First-principles data

We ran HSE06 hybrid DFT on Ba2GeSb2 [C2/m] and found that its calculated electronic band gap is 0.2 eV.

When Sr5P4 [Cmce] is calculated with HSE06 hybrid DFT, the calculated electronic band gap is 1.5 eV.

When MgTiV(PO4)3 [Cc] is calculated with HSE06 hybrid DFT, the calculated electronic band gap is 2.6 eV.

We ran HSE06 hybrid DFT on LuMnF5 [C2/c] and found that its calculated electronic band gap is 5.4 eV.